Relaxed structures from a DFT study of Au on Ga's site at the Ga core of the 90° Shockley partial in GaAs (F-43m)

They can include metastable forms and reference structures, such as a clean host or a free molecule. Learned potentials proposed many of the starting structures, and made any amorphous part.

The defect in the dipole's cell (As288AuGa287, charge +2), relaxed in r2SCAN:
576
Lattice="19.6274 -19.6999 0.0151 21.968 19.6999 -0.0305 0 0 16.0337" pbc="T T T"
Ga 18.001 -12.707 0.008
As 10.982 -10.255 0.018
As 17.969 -10.248 0.006
Ga 20.288 -9.432 0.006
As 20.323 -6.974 0.007
As 27.202 -6.99 0.003
Ga 22.64 -6.152 0.005
Ga 29.506 -6.201 0.023
Ga 8.615 -6.11 0.012
As 22.76 -3.693 0.003
As 29.563 -3.744 0.015
As 8.536 -3.629 0.017
Ga 3.824 -2.867 0.006
Ga 18.18 -2.865 -0.001
Ga 25.08 -2.864 -0.004
As 3.516 -0.407 0.023
As 35.449 2.825 0
As 7.623 2.927 0.016
As 21.136 2.871 -0.002
As 14.354 2.983 0.026
Ga 16.642 3.747 0.012
Ga 23.471 3.708 -0.005
Ga 37.76 3.712 -0.018
As 30.602 6.102 0.029
As 16.709 6.181 0.016
As 23.583 6.163 -0.001
Ga 12.146 6.99 -0.003
Ga 19.006 6.99 0.004
Ga 25.915 6.976 0.002
Ga 32.94 6.953 -0.003
As 12.137 9.418 -0.002
As 19.026 9.437 0.006
As 25.954 9.441 -0.003
Ga 14.436 10.207 0.033
Ga 21.324 10.265 -0.005
Ga 28.281 10.263 0.007
As 21.287 12.721 -0.011
As 28.261 12.737 -0.009
Ga 16.693 13.463 -0.008
Ga 23.591 13.544 -0.016
Ga 18.854 16.797 -0.024
Ga 7.917 0.483 0.092
Ga 30.587 3.615 0.084
As 14.407 12.645 0.072
Ga 31.874 -3.017 0.217
Ga 13.867 0.599 0.273
As 32.432 -0.627 0.725
Ga 11.644 0.623 1.475
As 34.729 -0.618 1.737
Ga 12.182 -6.068 1.947
As 12.258 -3.578 1.87
As 28.786 -0.477 1.95
Ga 24.317 0.425 1.931
As 16.99 -16.816 2.003
Ga 19.292 -15.982 2.005
As 19.173 -13.531 2.007
As 26.038 -13.487 1.999
Ga 14.472 -12.744 2.011
Ga 21.476 -12.711 2.006
As 14.466 -10.259 2.004
As 21.439 -10.257 2.007
As 28.305 -10.242 2.001
Ga 30.617 -9.501 2.012
Ga 9.817 -9.397 2.025
Ga 16.801 -9.431 2.011
Ga 23.74 -9.432 2.008
As 30.608 -7.077 2.013
As 16.838 -6.961 2.014
As 23.768 -6.981 2.008
As 9.832 -6.9 2.013
Ga 19.176 -6.151 2.011
Ga 26.072 -6.174 2.005
As 5.031 -3.671 2.02
As 19.299 -3.69 2.014
As 26.163 -3.718 2.001
Ga 35.109 -3.037 2.007
Ga 21.639 -2.859 2.003
Ga 28.468 -2.934 2.015
Ga 14.691 -2.824 1.989
As 21.957 -0.41 1.979
Ga 17.491 0.424 2.03
Ga 39.291 0.432 1.953
As 4.229 2.879 2
As 17.72 2.875 2.015
As 24.634 2.871 1.988
As 10.967 2.953 1.958
Ga 34.158 3.571 2.005
Ga 20.026 3.703 2.008
Ga 27.008 3.667 1.997
Ga 6.469 3.783 1.99
Ga 13.22 3.827 2.002
As 27.088 6.137 2
As 34.103 6.072 1.992
As 13.274 6.243 2.019
As 20.131 6.156 2.007
Ga 29.436 6.939 2.038
Ga 8.692 7.033 1.974
Ga 15.582 6.989 2.021
Ga 22.44 6.988 2.004
As 15.586 9.422 2.032
As 22.476 9.446 2.001
As 29.464 9.429 2.011
Ga 17.877 10.243 2.011
Ga 24.791 10.27 1.999
As 17.837 12.689 2.008
As 24.766 12.732 1.992
Ga 20.123 13.525 1.994
Ga 27.084 13.565 1.997
As 20.013 15.979 1.979
Ga 22.293 16.818 1.972
As 21.989 19.277 1.954
Ga 32.894 -6.3 2.119
Ga 7.348 -2.795 2.056
As 15.191 -0.407 2.069
Ga 4.638 0.438 2.051
As 31.709 2.769 2.137
As 32.856 -3.87 2.241
As 7.019 -0.341 2.19
Ga 31.032 0.395 2.453
As 11.81 -0.387 3.73
Ga 11.181 -2.778 3.92
As 38.092 -0.427 3.901
Ga 27.637 0.402 3.904
Ga 35.703 0.416 3.872
As 20.435 -16.822 4.013
Ga 22.719 -15.984 4.02
As 15.679 -13.541 4.01
As 22.613 -13.537 4.015
Ga 18.001 -12.716 4.011
Ga 24.898 -12.707 4.018
As 10.983 -10.267 4.022
As 17.971 -10.256 4.011
As 24.862 -10.266 4.015
Ga 27.154 -9.467 4.009
Ga 13.306 -9.397 4.003
Ga 20.29 -9.438 4.012
As 20.325 -6.98 4.012
As 27.157 -7.038 4.012
As 13.328 -6.906 3.985
Ga 29.467 -6.331 4.017
Ga 22.639 -6.154 4.011
Ga 15.685 -6.117 4.02
Ga 8.672 -6.015 4.022
As 29.459 -3.918 4.004
As 36.243 -3.766 4.03
As 22.754 -3.698 4.007
As 15.786 -3.649 4.035
As 8.698 -3.501 4.022
Ga 3.785 -2.882 4.01
Ga 18.166 -2.852 4.021
Ga 25.07 -2.877 4.002
As 3.44 -0.427 3.995
As 25.334 -0.423 3.976
Ga 1.123 0.426 3.981
Ga 20.869 0.423 4.021
As 28.146 2.825 4.025
As 14.302 2.881 3.98
As 21.156 2.872 4.007
As 35.422 2.857 3.992
As 7.572 3.011 3.995
Ga 16.598 3.695 4.016
Ga 23.489 3.703 3.998
Ga 37.76 3.701 3.971
Ga 9.85 3.837 3.966
As 16.689 6.146 4.021
As 23.597 6.164 4.002
As 9.845 6.258 3.963
Ga 32.941 6.938 4.005
Ga 12.14 7.031 4.017
Ga 18.99 6.966 4.011
Ga 25.928 6.984 4.002
As 19.016 9.416 4.01
As 12.133 9.453 4.018
As 25.971 9.455 3.999
Ga 14.445 10.201 4.044
Ga 21.314 10.251 4.005
Ga 28.301 10.293 4.007
As 21.276 12.706 3.998
As 28.308 12.78 3.994
Ga 16.694 13.484 4.019
Ga 23.577 13.53 3.992
As 23.458 15.985 3.98
Ga 18.858 16.82 3.975
As 18.516 -0.408 4.071
Ga 14.101 0.416 4.08
Ga 30.569 3.607 4.131
As 30.596 6.094 4.07
As 14.427 12.628 4.082
Ga 31.669 -3.043 4.245
Ga 8.066 0.624 4.245
As 31.15 -0.64 4.772
Ga 10.304 0.615 5.314
As 28.846 -0.624 5.764
As 34.785 -0.48 5.921
Ga 39.253 0.422 5.921
As 10.946 2.928 5.92
As 16.962 -16.823 6.013
Ga 19.271 -15.992 6.018
As 19.16 -13.538 6.021
As 26.041 -13.496 6.03
Ga 14.51 -12.704 6.017
Ga 21.465 -12.718 6.023
As 21.429 -10.264 6.022
As 14.486 -10.235 6.006
As 28.308 -10.246 6.012
Ga 30.611 -9.475 6.037
Ga 9.817 -9.406 6.025
Ga 16.817 -9.424 6.016
Ga 23.73 -9.442 6.02
As 16.853 -6.963 6.014
As 23.754 -6.993 6.02
As 30.606 -7.048 6.043
As 9.83 -6.913 6.02
Ga 19.187 -6.15 6.017
Ga 26.058 -6.203 6.02
Ga 12.175 -6.068 6.007
As 26.124 -3.757 6.016
As 4.999 -3.706 6.004
As 19.312 -3.694 6.018
As 12.236 -3.578 6.003
Ga 28.424 -3.029 5.99
Ga 21.648 -2.863 6.016
Ga 35.084 -2.943 6.017
Ga 7.303 -2.823 5.998
As 6.748 -0.407 6.044
As 21.965 -0.415 6.028
Ga 4.468 0.424 6.023
Ga 24.291 0.436 6.004
As 4.228 2.882 6.006
As 17.707 2.867 6.021
As 24.615 2.88 6.013
Ga 13.238 3.727 5.986
Ga 20.023 3.691 6.011
Ga 26.974 3.694 6.003
Ga 34.238 3.687 6.035
Ga 6.485 3.768 6.016
As 20.128 6.148 6.014
As 34.157 6.15 6.007
As 13.261 6.171 5.999
As 27.076 6.155 6.014
Ga 8.7 7.023 5.976
Ga 15.561 6.966 6.025
Ga 22.439 6.976 6.007
Ga 29.42 6.964 6.047
As 15.579 9.405 6.043
As 22.472 9.433 6.007
As 29.457 9.442 6.019
Ga 17.874 10.223 6.014
Ga 24.786 10.252 6.003
As 17.843 12.668 6.011
As 24.753 12.712 5.995
Ga 20.121 13.529 6
Ga 27.067 13.537 5.99
As 20.008 15.987 5.985
Ga 22.289 16.824 5.982
As 21.981 19.284 5.953
Ga 32.902 -6.287 6.095
Ga 14.648 -2.793 6.059
Ga 17.351 0.424 6.079
As 31.911 2.822 6.15
As 32.871 -3.855 6.174
As 14.969 -0.346 6.205
Ga 32.555 0.441 6.456
As 10.149 -0.421 7.567
Ga 10.816 -2.799 7.901
As 25.497 -0.422 7.943
Ga 27.893 0.415 7.9
Ga 35.935 0.39 7.879
Ga 9.866 3.796 7.918
As 20.435 -16.824 8.024
Ga 22.723 -15.99 8.022
As 15.68 -13.531 8.026
As 22.624 -13.537 8.026
Ga 18 -12.708 8.028
Ga 24.905 -12.682 8.026
As 10.981 -10.26 8.033
As 17.968 -10.248 8.026
As 24.88 -10.24 8.026
Ga 13.312 -9.421 8.015
Ga 20.287 -9.431 8.026
Ga 27.182 -9.438 8.019
As 20.323 -6.973 8.027
As 27.203 -6.991 8.026
As 13.353 -6.944 7.993
Ga 22.64 -6.15 8.025
Ga 29.506 -6.2 8.041
Ga 8.594 -6.14 8.022
Ga 15.701 -6.142 8.022
As 36.232 -3.794 8.004
As 8.505 -3.68 8.01
As 15.823 -3.684 8.024
As 22.761 -3.691 8.023
As 29.563 -3.744 8.033
Ga 3.807 -2.876 8.016
Ga 18.184 -2.868 8.027
Ga 25.081 -2.864 8.016
As 38.234 -0.437 7.961
Ga 1.108 0.419 8.024
Ga 7.89 0.409 8.013
Ga 20.834 0.422 8.02
As 35.448 2.825 8.018
As 7.634 2.881 7.982
As 21.135 2.869 8.024
As 28.183 2.853 7.984
As 14.373 3.007 8.013
Ga 23.469 3.705 8.017
Ga 37.758 3.712 8.003
Ga 16.655 3.76 8.021
As 30.602 6.099 8.045
As 9.842 6.22 7.968
As 16.716 6.191 8.027
As 23.58 6.159 8.018
Ga 12.143 6.992 7.996
Ga 19.01 6.994 8.019
Ga 25.911 6.969 8.019
Ga 32.939 6.95 8.013
As 12.137 9.419 8.009
As 19.027 9.439 8.022
As 25.946 9.43 8.013
Ga 14.435 10.21 8.046
Ga 28.271 10.247 8.023
Ga 21.324 10.263 8.011
As 21.282 12.718 8.005
As 28.245 12.713 8.002
Ga 16.693 13.465 8.008
Ga 23.584 13.538 7.999
As 23.473 15.995 7.987
Ga 18.854 16.799 7.994
As 3.457 -0.421 8.065
As 18.503 -0.422 8.05
Ga 30.587 3.614 8.101
As 14.408 12.647 8.088
Ga 31.875 -3.016 8.234
Ga 13.904 0.626 8.243
As 32.434 -0.626 8.74
Ga 11.618 0.646 9.136
As 34.728 -0.619 9.755
As 12.221 -3.563 9.873
As 10.993 2.943 9.884
As 16.987 -16.816 10.025
Ga 19.289 -15.982 10.029
As 19.171 -13.531 10.028
As 26.055 -13.52 10.016
Ga 14.47 -12.745 10.032
Ga 21.473 -12.71 10.026
As 14.465 -10.261 10.027
As 21.439 -10.257 10.026
As 28.312 -10.266 10.02
Ga 30.619 -9.508 10.024
Ga 9.816 -9.407 10.04
Ga 16.8 -9.433 10.032
Ga 23.74 -9.431 10.028
As 30.608 -7.082 10.03
As 16.839 -6.965 10.038
As 23.769 -6.981 10.027
As 9.828 -6.915 10.021
Ga 19.176 -6.152 10.033
Ga 26.073 -6.174 10.024
Ga 12.171 -6.058 9.963
As 5.014 -3.689 10.028
As 19.301 -3.692 10.04
As 26.165 -3.718 10.02
Ga 35.108 -3.038 10.025
Ga 7.337 -2.852 10.049
Ga 21.639 -2.859 10.025
Ga 28.469 -2.935 10.033
Ga 14.662 -2.81 10.002
As 28.788 -0.477 9.967
As 21.961 -0.412 10.011
Ga 24.319 0.425 9.955
Ga 39.281 0.432 9.983
As 4.248 2.873 10.013
As 17.698 2.867 10.034
As 24.633 2.87 10.009
Ga 34.156 3.571 10.024
Ga 6.506 3.738 9.961
Ga 20.01 3.695 10.03
Ga 27.007 3.665 10.016
Ga 13.229 3.839 9.983
As 20.122 6.15 10.025
As 27.086 6.134 10.018
As 34.101 6.072 10.01
As 13.276 6.251 10.019
Ga 8.709 7.001 9.976
Ga 15.583 6.992 10.031
Ga 22.433 6.982 10.022
As 15.586 9.424 10.046
As 22.47 9.44 10.018
As 29.461 9.422 10.027
Ga 17.877 10.243 10.027
Ga 24.785 10.261 10.016
As 17.836 12.689 10.025
As 24.757 12.723 10.007
Ga 20.122 13.523 10.012
Ga 27.074 13.548 10.008
As 20.011 15.977 9.998
Ga 22.291 16.815 9.992
As 21.975 19.273 9.995
Ga 32.893 -6.303 10.135
As 7.024 -0.389 10.135
As 15.109 -0.389 10.11
Ga 4.622 0.428 10.059
Ga 17.432 0.416 10.074
Ga 29.435 6.935 10.055
As 31.709 2.769 10.154
As 32.856 -3.872 10.258
Ga 31.033 0.394 10.47
As 11.479 -0.32 11.463
Ga 11.091 -2.757 11.909
As 38.083 -0.431 11.925
Ga 27.642 0.402 11.922
Ga 35.696 0.414 11.892
Ga 9.923 3.775 11.929
As 20.45 -16.822 12.03
Ga 22.736 -15.986 12.03
As 15.677 -13.542 12.03
As 22.62 -13.54 12.03
Ga 17.998 -12.716 12.03
Ga 24.909 -12.72 12.024
As 10.981 -10.266 12.04
As 17.971 -10.258 12.03
As 24.867 -10.276 12.028
Ga 27.161 -9.478 12.021
Ga 13.301 -9.39 12.022
Ga 20.289 -9.439 12.03
As 20.326 -6.982 12.03
As 27.16 -7.046 12.028
As 13.321 -6.895 11.999
Ga 29.469 -6.336 12.033
Ga 22.639 -6.154 12.028
Ga 8.661 -6.055 12.03
Ga 15.678 -6.109 12.037
As 29.46 -3.922 12.021
As 36.241 -3.769 12.048
As 22.757 -3.699 12.025
As 8.666 -3.551 12.023
As 15.767 -3.641 12.046
Ga 3.795 -2.889 12.028
Ga 18.152 -2.851 12.038
Ga 25.072 -2.877 12.02
As 3.467 -0.432 12.024
As 25.341 -0.424 11.994
Ga 1.138 0.425 12.007
Ga 20.849 0.421 12.043
As 28.148 2.825 12.043
As 14.248 2.885 11.991
As 21.145 2.869 12.027
As 35.42 2.856 12.01
As 7.639 2.997 12.001
Ga 16.566 3.683 12.031
Ga 23.481 3.7 12.016
Ga 37.757 3.7 11.992
As 16.673 6.137 12.036
As 9.866 6.217 11.978
As 23.592 6.16 12.02
Ga 32.94 6.939 12.023
Ga 12.15 7.019 12.026
Ga 18.979 6.959 12.029
Ga 25.923 6.979 12.019
As 12.133 9.444 12.033
As 19.011 9.411 12.027
As 25.965 9.448 12.016
Ga 21.311 10.248 12.023
Ga 28.295 10.282 12.023
As 21.276 12.704 12.016
As 28.295 12.765 12.008
Ga 16.693 13.48 12.037
Ga 23.578 13.527 12.01
As 23.464 15.984 11.999
Ga 18.856 16.817 11.994
As 18.488 -0.406 12.097
Ga 13.851 0.436 12.053
Ga 30.57 3.607 12.149
As 30.596 6.094 12.088
Ga 14.445 10.194 12.059
As 14.425 12.622 12.099
Ga 8.03 0.608 12.152
Ga 31.669 -3.045 12.262
As 31.152 -0.642 12.789
Au 10.46 0.523 13.506
As 28.848 -0.626 13.781
As 34.779 -0.483 13.939
Ga 39.255 0.422 13.938
As 16.966 -16.823 14.028
Ga 19.277 -15.993 14.031
As 19.162 -13.539 14.036
As 26.055 -13.508 14.036
Ga 14.508 -12.702 14.033
Ga 21.467 -12.719 14.035
As 21.431 -10.265 14.036
As 28.314 -10.261 14.024
As 14.484 -10.232 14.021
Ga 9.817 -9.405 14.045
Ga 16.815 -9.422 14.031
Ga 23.732 -9.443 14.029
As 16.851 -6.961 14.026
As 23.755 -6.995 14.033
As 9.826 -6.909 14.038
Ga 19.186 -6.151 14.032
Ga 26.059 -6.204 14.032
Ga 12.162 -6.044 14.013
As 26.126 -3.759 14.032
As 5.018 -3.693 14.027
As 19.309 -3.696 14.028
As 12.203 -3.536 13.991
Ga 28.425 -3.03 14.006
Ga 21.647 -2.865 14.029
Ga 35.082 -2.946 14.034
Ga 7.339 -2.847 14.018
As 21.969 -0.418 14.035
Ga 4.561 0.432 14.012
Ga 24.294 0.437 14.017
As 4.257 2.882 14.014
As 17.68 2.863 14.035
As 24.616 2.88 14.027
As 10.911 2.984 14.002
Ga 13.234 3.709 14.031
Ga 20.006 3.688 14.026
Ga 26.974 3.695 14.02
Ga 6.517 3.754 14.042
As 20.12 6.146 14.031
As 13.246 6.165 14.026
As 27.076 6.156 14.03
As 34.155 6.151 14.025
Ga 8.715 7.002 13.989
Ga 15.557 6.954 14.046
Ga 22.435 6.975 14.024
As 22.472 9.435 14.025
As 29.456 9.445 14.036
Ga 17.872 10.217 14.032
Ga 24.789 10.256 14.021
As 17.841 12.663 14.028
As 24.761 12.719 14.013
Ga 20.121 13.526 14.018
Ga 27.078 13.544 14.01
As 20.011 15.985 14.002
Ga 22.294 16.822 14
As 21.985 19.282 13.97
Ga 30.615 -9.484 14.054
As 30.606 -7.055 14.061
Ga 32.902 -6.292 14.113
Ga 14.619 -2.777 14.061
As 6.911 -0.394 14.076
Ga 17.266 0.426 14.076
Ga 34.237 3.688 14.052
Ga 29.42 6.966 14.065
As 15.573 9.396 14.062
As 32.869 -3.859 14.191
As 14.835 -0.32 14.178
As 31.91 2.822 14.167
Ga 32.553 0.44 14.475
Ga 10.875 -2.774 15.949
As 10.207 -0.346 15.853
Ga 27.894 0.416 15.915
Ga 35.934 0.39 15.893
As 20.445 -16.824 16.031
Ga 22.732 -15.991 16.035
As 15.681 -13.53 16.04
As 22.627 -13.537 16.036
Ga 24.907 -12.679 16.032
As 24.881 -10.237 16.033
Ga 13.311 -9.413 16.026
Ga 27.182 -9.436 16.028
As 13.348 -6.932 15.997
Ga 15.699 -6.135 16.03
As 36.232 -3.795 16.021
As 15.816 -3.674 16.02
As 18.493 -0.418 16.021
As 25.498 -0.423 15.956
As 38.232 -0.438 15.973
Ga 1.146 0.421 16.019
Ga 20.829 0.424 16.014
As 28.184 2.854 16
Ga 9.87 3.816 16.021
As 9.838 6.242 16.007
As 23.486 16.002 16.004
